MgPb$_{3}$Sn$_{2}$Te$_{6}$ (space group C2/m) / SCAN+rVV10 / harmonic average of the effective mass of holes over crystal directions 0.112 m0
Cu$_{2}$CdZrS$_{2}$Se$_{2}$ (space group Fmm2) / LDA (remark: doubtful) / harmonic average of the effective mass of holes over crystal directions 1.024 m0